First-principles data

At the HSE06 hybrid DFT level, Zr on Y's site next to a vacancy of Y in cubic Y2O3 in Ia-3 (in its lowest form at each charge) (remark: not checked against measurements) shows a change in defect formation energy at -1.5% volumetric strain under hydrostatic deformation, charge state -2, Fermi level at the VBM of 42 meV, a change in defect formation energy at +1.5% volumetric strain under hydrostatic deformation, charge state -2, Fermi level at the VBM of -53 meV, a ΔEf at -2% biaxial strain in the (001) plane, lowest-energy defect orientation, q = -2, EF = E_VBM of -107 meV, a ΔEf at +2% biaxial strain in the (001) plane, lowest-energy defect orientation, q = -2, EF = E_VBM of -286 meV, a change in defect formation energy at -1% strain under uniaxial stress along [110] for charge state -2, most favorable orientation, Fermi level at the VBM of -59 meV and a change in defect formation energy at +1% strain under uniaxial stress along [110] for charge state -2, most favorable orientation, Fermi level at the VBM of -84 meV.
At the HSE06 hybrid DFT level, the Li_{Mg}-Li_{Mg} complex in B1 magnesium oxide (most favourable atomic arrangement for each defect charge) (remark: the pair may not be bound; not checked against measurements) shows a change in defect formation energy at -1.5% volumetric strain under hydrostatic deformation, charge state -2, Fermi level at the VBM of 32 meV, a change in defect formation energy at +1.5% volumetric strain under hydrostatic deformation, charge state -2, Fermi level at the VBM of -38 meV, a ΔEf at -2% biaxial strain in the (001) plane, lowest-energy defect orientation, q = -2, EF = E_VBM of -96 meV, a ΔEf at +2% biaxial strain in the (001) plane, lowest-energy defect orientation, q = -2, EF = E_VBM of -174 meV, a change in defect formation energy at -1% strain under uniaxial stress along [110] for charge state -2, most favorable orientation, Fermi level at the VBM of -56 meV and a change in defect formation energy at +1% strain under uniaxial stress along [110] for charge state -2, most favorable orientation, Fermi level at the VBM of -112 meV.
According to HSE06 hybrid DFT, the H_{i}-Ca_{Al} complex in 2H-aluminum nitride (most favourable atomic arrangement for each defect charge) (remark: not checked against measurements) has a change in defect formation energy at -1.5% volumetric strain under hydrostatic deformation, charge state +1, Fermi level at the VBM of 278 meV, a change in defect formation energy at +1.5% volumetric strain under hydrostatic deformation, charge state +1, Fermi level at the VBM of -273 meV, a change in defect formation energy at -2% biaxial strain in the (001) plane for charge state +1, with the Fermi level at the VBM of 406 meV, a change in defect formation energy at +2% biaxial strain in the (001) plane for charge state +1, with the Fermi level at the VBM of -431 meV, a change in defect formation energy at -1% strain under uniaxial stress along [100] for charge state +1, most favorable orientation, Fermi level at the VBM of 66 meV and a change in defect formation energy at +1% strain under uniaxial stress along [100] for charge state +1, most favorable orientation, Fermi level at the VBM of -76 meV.
According to HSE06 hybrid DFT, La on Al's site next to Zr on Al's site in alpha-Al2O3 in R-3c (in its lowest form at each charge) (remark: not checked against measurements) has a change in defect formation energy at -1.5% volumetric strain under hydrostatic deformation, charge state +1, Fermi level at the VBM of 700 meV, a change in defect formation energy at +1.5% volumetric strain under hydrostatic deformation, charge state +1, Fermi level at the VBM of -679 meV, a change in defect formation energy at -2% biaxial strain in the (001) plane for charge state +1, with the Fermi level at the VBM of 1939 meV, a change in defect formation energy at +2% biaxial strain in the (001) plane for charge state +1, with the Fermi level at the VBM of -1582 meV, a change in defect formation energy at -1% strain under uniaxial stress along [100] for charge state +1, most favorable orientation, Fermi level at the VBM of 331 meV and a change in defect formation energy at +1% strain under uniaxial stress along [100] for charge state +1, most favorable orientation, Fermi level at the VBM of -286 meV.
At the HSE06 hybrid DFT level, Sr on Hf's site next to interstitial Li in monoclinic HfO2 in P21/c (in its lowest form at each charge) (remark: not checked against measurements) shows a change in defect formation energy at -1.5% volumetric strain under hydrostatic deformation, charge state -1, Fermi level at the VBM of 317 meV, a change in defect formation energy at +1.5% volumetric strain under hydrostatic deformation, charge state -1, Fermi level at the VBM of -322 meV, a change in defect formation energy at -2% biaxial strain in the (001) plane for charge state -1, with the Fermi level at the VBM of 695 meV, a change in defect formation energy at +2% biaxial strain in the (001) plane for charge state -1, with the Fermi level at the VBM of -653 meV, a ΔE^f (q = -1, EF = Ev, σ ∥ [100], ε = -1%) of 159 meV and a ΔE^f (q = -1, EF = Ev, σ ∥ [100], ε = +1%) of -167 meV.
According to HSE06 hybrid DFT, Os_{Ga} in wurtzite gallium nitride in #186 (most favourable atomic arrangement for each defect charge) (remark: not checked against measurements) has a change in defect formation energy at -1.5% volumetric strain under hydrostatic deformation, charge state +1, Fermi level at the VBM of 69 meV, a change in defect formation energy at +1.5% volumetric strain under hydrostatic deformation, charge state +1, Fermi level at the VBM of -66 meV, a change in defect formation energy at -2% biaxial strain in the (001) plane for charge state +1, with the Fermi level at the VBM of 250 meV, a change in defect formation energy at +2% biaxial strain in the (001) plane for charge state +1, with the Fermi level at the VBM of -102 meV, a change in defect formation energy at -1% strain under uniaxial stress along [100] for charge state +1, most favorable orientation, Fermi level at the VBM of 78 meV and a change in defect formation energy at +1% strain under uniaxial stress along [100] for charge state +1, most favorable orientation, Fermi level at the VBM of -6 meV.
According to HSE06 hybrid DFT, Ta on Ga's site in zinc-blende GaAs in F-43m (in its lowest form at each charge) has a formation energy change ΔE_form of the defect in charge state 0 for a -1.5% hydrostatic change in cell volume of 54 meV, a formation energy change ΔE_form of the defect in charge state 0 for a +1.5% hydrostatic change in cell volume of -51 meV, a change in defect formation energy at -2% biaxial strain in the (001) plane, most favorable orientation, charge state 0 of 71 meV, a change in defect formation energy at +2% biaxial strain in the (001) plane, most favorable orientation, charge state 0 of -86 meV, a formation enthalpy change of the defect in charge state 0 with uniaxial loading along [110] to -1% strain, preferred orientation of 18 meV and a formation enthalpy change of the defect in charge state 0 with uniaxial loading along [110] to +1% strain, preferred orientation of -21 meV.
At the HSE06 hybrid DFT level, Ir_{Zn} in wurtzite zinc oxide (most favourable atomic arrangement for each defect charge) (remark: not checked against measurements) shows a change in defect formation energy at -1.5% volumetric strain under hydrostatic deformation, charge state +2, Fermi level at the VBM of 154 meV, a change in defect formation energy at +1.5% volumetric strain under hydrostatic deformation, charge state +2, Fermi level at the VBM of -154 meV, a change in defect formation energy at -2% biaxial strain in the (001) plane for charge state +2, with the Fermi level at the VBM of 360 meV, a change in defect formation energy at +2% biaxial strain in the (001) plane for charge state +2, with the Fermi level at the VBM of -380 meV, a change in defect formation energy at -1% strain under uniaxial stress along [100] for charge state +2, most favorable orientation, Fermi level at the VBM of 44 meV and a change in defect formation energy at +1% strain under uniaxial stress along [100] for charge state +2, most favorable orientation, Fermi level at the VBM of -46 meV.